{"compound": "amorphous InGaZnO4 quenched at 270 K/ps", "system": "O atom (neighbours Ga at 1.86 Å (which has 5 O), Ga at 1.87 Å (3 O), Zn at 1.95 Å (5 O); 3.23 Å from the defect) at an O vacancy (charge 0; the missing O was bonded to 1 In, 2 Ga and 1 Zn; nearest metals Ga at 1.5 Å, Zn at 1.7 Å, Ga at 2.4 Å, In at 2.5 Å and In at 3.5 Å), spectral broadening 1 eV, measured ZnO peak used as the energy calibration standard", "method": "LAK with a full core hole on r²SCAN geometries", "remark": "such values missed their lab check; a learned potential made the glass", "rising-edge energy at 0.25 Mb in the O K-edge absorption spectrum [eV]": 532.34, "O K-edge XAS centroid (528–548 eV) [eV]": 538.69, "photon energy of the 1st of 3 absorption maxima at the oxygen K edge [eV]": 535.3, "O K-edge absorption peak energy (2nd of 3 peaks) [eV]": 539.5, "O K-edge XANES peak position (peak 3 of 3) [eV]": 542.0}